Simulation summary

r2SCAN meta-GGA run on intermetallic CrNi5 (P-62m) finished: modulus of rigidity = 87.6 GPa, Young's modulus of elasticity = 230 GPa, Poisson coefficient = 0.31, ρ_calc = 8.77 g/cm3, B = 205 GPa, elastic anisotropy (universal index) = 0.33